With r2SCAN, we obtain for the (0001) face of BaNi2P4 [P6222, hexagonal] (spin polarisation off) a specific surface energy of 0.57 J/m2.

Calculations on the (111) face of CsHfVO5 [Pna21, orthorhombic] with r2SCAN (remark: perhaps lowered by a distortion) yield a specific surface energy of 0.80 J/m2.

Calculations on the (107) face of AgI [I4/mmm, tetragonal] with r2SCAN+rVV10 (remark: perhaps lowered by a distortion) yield a specific surface energy of 0.25 J/m2.

With r2SCAN+rVV10, we obtain for the (102) face of AgCuIn2Te4 [I-42m, tetragonal] a specific surface energy of 0.43 J/m2.

Calculations on the (112) face of LuAsO4 [I41/a, tetragonal] with r2SCAN yield a specific surface energy of 1.18 J/m2.

Calculations on the (110) face of tetragonal CaTiO3 perovskite with r2SCAN yield a specific surface energy of 1.24 J/m2.

Calculations on the (10-13) surface of Mo5N6 [P63/mcm] with r2SCAN yield a specific surface energy of 2.02 J/m2.

Calculations on the (211) face of NaGaSe2 [I-42d, tetragonal] with r2SCAN yield a specific surface energy of 0.42 J/m2.

Calculations on the (01-1) face of MgGeV2O8 [P1, triclinic] with r2SCAN (remark: may be polar) yield a specific surface energy of 0.61 J/m2.

Calculations on the (110) surface of ZnIn2GeN4 [I-42m] with r2SCAN yield a specific surface energy of 1.66 J/m2.

With PBEsol, we obtain for the (40-41) face of Zr15WO9N16 [R3, rhombohedral] a specific surface energy of 1.29 J/m2.

Calculations on the (1-10) face of Li2CaMg4Al2N6 [P-1, triclinic] with r2SCAN yield a specific surface energy of 1.44 J/m2.

With r2SCAN+rVV10, we obtain for the (001) face of KBiWMoO8 [I-4, tetragonal] a specific surface energy of 0.57 J/m2.

Calculations on the (311) face of Zr3AlGe2Si3 [Fdd2, orthorhombic] with r2SCAN yield a specific surface energy of 1.26 J/m2.

Calculations on the (0001) face of Y6Ni23 [R3m, rhombohedral] with r2SCAN yield a specific surface energy of 1.63 J/m2.

With r2SCAN, we obtain for the (001) surface of LaSF [P4/nmm] a specific surface energy of 0.59 J/m2.